Calculated properties

HSE run on CoNiAs in P4/nmm (remark: doubtful: it includes the strain energy of another functional's geometry) finished: ΔHf = -0.08 eV per atom
SevenNet-0 (machine-learned potential) run on ordered Mg0.5Zn0.5O in #160 finished: ΔHf = -2.06 eV per atom
PET-OMat-S (machine-learned potential) run on ThSi2-type yttrium disilicide finished: ΔHf = -0.55 eV per atom
SevenNet-l3i5 (machine-learned potential) run on LaZnAg3Si2 in #38 finished: ΔHf = -0.35 eV per atom
GGA-PBEsol run on Cu5Co7 in #156 finished: ΔHf = 0.08 eV per atom
r2SCAN-L run on Nb4FeIr3 in #139 (remark: doubtful: it includes the strain energy of another functional's geometry) finished: ΔHf = -0.34 eV per atom
GGA-PBEsol run on V6CrRu in Cmmm finished: ΔHf = -0.18 eV per atom
optB86b-vdW run on Sr2TiOsO6 in #225 finished: ΔHf = -2.70 eV per atom
r²SCAN run on La3Au2Si4 in #12 finished: ΔHf = -0.92 eV per atom
GGA-PBEsol run on Ag4Ru5 in I4/mmm finished: ΔHf = 0.19 eV per atom
GGA-PBEsol run on LaRuPb in P4/nmm finished: ΔHf = -0.28 eV per atom
SevenNet-l3i5 (machine-learned potential) run on manganese(II) carbodiimide in #187 finished: ΔHf = -0.08 eV per atom
GGA-PBEsol run on half-Heusler ErNiBi in #216 finished: ΔHf = -0.64 eV per atom
RPA@r2SCAN run on ordered Zr0.5Ti0.5NiSi in #160 finished: ΔHf = -0.73 eV per atom
GGA-PBEsol run on Y2IrNi3 in #166 finished: ΔHf = -0.56 eV per atom
r2SCAN-L run on CsB3S5 in #1 (remark: doubtful: it includes the strain energy of another functional's geometry) finished: ΔHf = -0.77 eV per atom